Computed values

When Ga4SeS3 (P3m1, #156) (+1.5% biaxial strain in the (0001) plane) is calculated with PBE+D3(BJ), the hole mass (harmonic mean over directions) is 0.310 m_e and the mean in-plane stress, positive in tension is 1.775 GPa.

We ran PBE+D3 on HgZnS2 (P3m1, #156) (-3% uniaxial strain along [11-20]) and found that its calculated smallest direct gap is 0.366 eV.

We ran DFT (PBE) on Y4Sb2S3 (P-43m, #215) and found that its volume is 34.1 Å³/atom.

We ran PBE+U on NaNiRhF6 (P42nm, #102) and found that its largest spin moment on one atom is 1.840 μB.

When ScTaO4 (scandium orthotantalate) (P-4m2, #115) (at 2.5 GPa) is calculated with DFT (PBEsol), the change in volume is -1.251 %.

When Co7Zn5B3 (Pmma, #51) is calculated with DFT (PBE), the net moment is 0.00 μB/atom.

We ran LAK on Co8Ge5Si3 (R3, #146) (at 9 GPa) and found that its calculated band gap is 0.00 eV.

We ran r2SCAN meta-GGA on Al3PAsSb (P3m1, #156) and found that its lattice constant a is 4.080 Å, its lattice constant c is 10.04 Å, its density is 3.541 g/cm³ and its mean distance to the nearest neighbour is 2.450 Å.

We ran DFT (PBEsol) on L12 PdAu3 and found that its density of states within about 0.2 eV of the Fermi level is 0.351 states/eV per atom and its mean Fermi velocity is 9.076 10⁵ m/s.

We ran PET-MAD-S 1.6 (machine-learned potential) on In2Ga3AlN6 (P3m1) (+1.6% biaxial strain in the (11-20) plane, other dimensions held) and found that its energy relative to the unstrained cell is 8.092 meV/atom and its mean in-plane stress, positive in tension is 6.246 GPa.

We ran DFT (PBE) on MgCuP (P-62m, #189) and found that its density of states within about 0.2 eV of the Fermi level is 0.032 states/eV per atom, its shear modulus (Hill average) is 46.95 GPa, its Young's modulus (Hill average) is 120.8 GPa, its elastic constant C11 is 170.8 GPa, its elastic constant C12 is 60.76 GPa and its elastic constant C13 is 51.49 GPa.

We ran PW91 on LiCu3In2 (P-3m1) and found that its density of states within about 0.4 eV of the Fermi level is 0.375 states/eV per atom.

When InGa3TeSe3 (P3m1, #156) (-0.75% biaxial strain in the (0001) plane) is calculated with PBE+D3(BJ), the energy relative to the unstrained cell is 0.985 meV/atom and the mean in-plane stress, positive in tension is -0.724 GPa.

When MnCoSe (F-43m) is calculated with SevenNet-l3i5 (machine-learned potential), the energy of formation is -0.10 eV/atom.

We ran DFT (PBE) on Ga7AlP8 (P-4m2, #115) (remark: doubtful: it includes the strain energy of another functional's geometry) and found that its energy of formation is -0.44 eV/atom.

We ran DFT (PBE) on VMnAlC (P3m1, #156) (P3m1 order with 33% unlike pairs) and found that its density of states within about 0.4 eV of the Fermi level is 0.731 states/eV per atom, its spin polarisation near the Fermi level is 8.27 %, its largest spin moment on one atom is 1.656 μB and its energy relative to the P-6m2 order is 0.906 meV/atom.